Simulation summary

Calculations on Co1 F4 Li1 in P2$_{1}$/c with r2SCAN+U and HSE06 yield a high-frequency dielectric constant of 2.50, a lattice contribution to the static dielectric constant of 5.46, a real part of the refractive index of 1.58, an optical anisotropy Δn of 0.028, a below-gap reflectance of 0.051 and an electronic polarisability of 5.09 Å³ per formula unit.
With r2SCAN+U and HSE06, we obtain for paramontroseite VO$_{2}$ in Pnma an ε(0) of 43. In the lab, VO2 (monoclinic, P21/c) shows a static permittivity of 30 (low-temperature insulating phase, approximate).
With HSE06 with spin–orbit coupling, we obtain for FeSi-type PdAl a thermopower of the undoped material at room temperature assuming DOS-proportional scattering of -5 μV/K, a thermopower of the undoped material at 600 K assuming DOS-proportional scattering of -11 μV/K and a thermopower of the undoped material at 900 K assuming DOS-proportional scattering of -21 μV/K.
Calculations on Ag2 O4 Se1 in Fddd with DFT-r2SCAN yield a phonon cutoff frequency of 859 cm⁻¹, a maximum longitudinal phonon frequency at the Gamma point of 853 cm⁻¹, an arithmetic mean of the phonon frequencies of 300 cm⁻¹, a Debye temp. (from avg. phonon frequency) of 575 K, a maximum phonon gap of 359 cm⁻¹ and an energy of zero-point lattice vibrations of 55.7 meV per atom.